Calculated properties

formula	system	functional	remark	result
vanadium on W's site in free-standing monolayer WSSe (Janus 2H)	-	HSE06	-	q at EF = E_VBM + Eg/2 -1 e; maximum stable charge state 0.00 e; most negative stable charge state -1 e
amorphous oxide with a metal composition of In:Ga:Zn = 2:1:3	In atom (bonded to 5 O; to 6 O without the defect; 2.45 Å from the defect) at an O vacancy (charge 0; the missing O was bonded to 2 In, 1 Ga and 1 Zn; nearest metals Ga at 1.7 Å, In at 2.1 Å, In at 2.4 Å, Zn at 2.7 Å and Zn at 2.9 Å)	r²SCAN	not checked against measurements; a learned potential made the glass; it may ionize in a larger cell; with the core hole its sign may differ	initial-state ΔBE(In 1s) vs. the In mean in the defect-free film 0.37 eV; initial-state In 1s core-level shift (CLS) from the same atom's binding energy in the pristine structure 0.36 eV